{"formula": "lone Os ad-atom on Cu(110)", "xc": "r²SCAN+rVV10", "remark": "the adatom is metastable, as it's lower once it enters or rearranges the surface", "distance to the closest Cu atom at the energetically most favorable site [Å]": 2.41, "perpendicular height over the clean surface's highest atom, in the most favorable site [Å]": 1.14, "Bader charge in the most favourable adsorption site [e]": -0.25, "adatom spin moment magnitude (Hirshfeld) at the preferred adsorption site [Bohr magnetons]": 2.19}